Simulation summary

Q: What does r2SCAN meta-GGA give for W₂MgO₆ (space group Pmn2₁)?
A: The lattice constant a is 7.453 Å, the lattice constant b is 5.384 Å and the lattice constant c is 5.151 Å.

Task: estimate the r2SCAN meta-GGA result for Rb2K2CdBi2 (space group R-3m).
Answer: lattice constant a 6.308 Å and lattice constant c 30.09 Å